Formula, System, Theory, Remark, Splitting energy into 4-atom + 2-atom adsorbed clusters [eV], Splitting energy into 3-atom + 3-atom adsorbed clusters [eV]
cluster of 6 Ir atoms on a MoS2 monolayer, "most stable configuration found, no reaction with the surface", r2SCAN+rVV10, this method missed its lab check; rests on an intact structure that is metastable against reacting with the surface, 3.37, 3.84